Calculations on ZnSc2VO6 (P1) with r2SCAN+U yield an other spins edge below the valence band top of 1.42 eV and an other spins edge above the conduction band bottom of 0.69 eV.

Calculations on triclinic CrVO3 (P1, #1) with r2SCAN+U yield an other spins edge below the valence band top of 0.16 eV and an other spins edge above the conduction band bottom of 0.29 eV.

Calculations on Cs5Cr2S6 (P1) with r2SCAN+rVV10 yield an other spins edge below the valence band top of 0.03 eV and an other spins edge above the conduction band bottom of 0.28 eV.

Calculations on monoclinic NH4V(NH3)O(PO4) (P2_1, #4) with r2SCAN+U+rVV10 yield an other spins edge below the valence band top of 1.69 eV and an other spins edge above the conduction band bottom of 0.72 eV.

Calculations on orthorhombic Gd5Y3O12 (I2_12_12_1, #24) with r2SCAN yield an other spins edge below the valence band top of 0.03 eV and an other spins edge above the conduction band bottom of 0.04 eV.

With r2SCAN, we obtain for rhombohedral GeTa3(PO4)6 (R3, #146) an other spins edge below the valence band top of 4.35 eV and an other spins edge above the conduction band bottom of 0.14 eV.

With r2SCAN+rVV10, we obtain for triclinic C36H28CuN2O2 (P-1, #2) an other spins edge below the valence band top of 0.11 eV and an other spins edge above the conduction band bottom of 0.43 eV.

Calculations on Pb4Eu3BiO14 (R-3m) with r2SCAN yield an other spins edge below the valence band top of 0.28 eV and an other spins edge above the conduction band bottom of 1.28 eV.

Calculations on monoclinic BaMo2(P2O7)2 (C2/c, #15) with r2SCAN+U yield an other spins edge below the valence band top of 0.33 eV and an other spins edge above the conduction band bottom of 0.02 eV.

Calculations on monoclinic K5NaCe2(SO4)6 (C2/m, #12) with r2SCAN+U yield an other spins edge below the valence band top of 2.09 eV and an other spins edge above the conduction band bottom of 0.89 eV.

With r2SCAN+U, we obtain for tetragonal PbVF5 (I4/m, #87) an other spins edge below the valence band top of 0.00 eV and an other spins edge above the conduction band bottom of 0.64 eV.

Calculations on trigonal KCrVCl6 (P-31c, #163) with r2SCAN+U+rVV10 yield an other spins edge below the valence band top of 2.30 eV and an other spins edge above the conduction band bottom of 1.39 eV.